Calculated properties

Formula  System  Theory  Remark  Segregation energy from a substitutional site in bulk TiSi2 (negative if bound) [eV]
C_Si at the (113) twin boundary in C54 TiSi2  substituting on the most compressed Si site, one solute atom per 0.72 nm², with a the shortest axis and c the longest  r²SCAN  not checked against measurements; the solute relaxes over 1 Å off that site  -1.63